## (11-20)-oriented NiFe surface [P-6m2], 8.6 Å slab
DFT (r2SCAN) results
work function φ: 4.2 eV

## (111)-oriented L12 Mg3Sn surface, 12.8 Å slab
revPBE+D3(BJ) results
work function φ: 3.8 eV